[r²SCAN on HSE06 geometries] m-HfO₂, N–Ta complex (NO–TaHf), charge -1, spin 1/2, on the O site with 4 Hf at a mean 2.20 Å, about C1 symmetry, nucleus: O with 2 Hf at 2.01 to 2.14 Å and 1 Ta at 2.05 Å, 2.05 Å from the atom with the most spin: nuclear quadrupole coupling constant of ¹⁷O = -1.61 MHz, Voronoi spin population of the atom = 0.044 electrons
[r²SCAN on HSE06 geometries] monoclinic ZrO2 [P21/c], Cr on Zr's site, charge 0, spin 1, about C1 symmetry, nucleus: O with 3 Zr at 2.06 to 2.15 Å, 2.8 Å from the atom with the most spin: nuclear quadrupole coupling constant of ¹⁷O = 1.92 MHz, Voronoi spin population of the atom = 0.009 electrons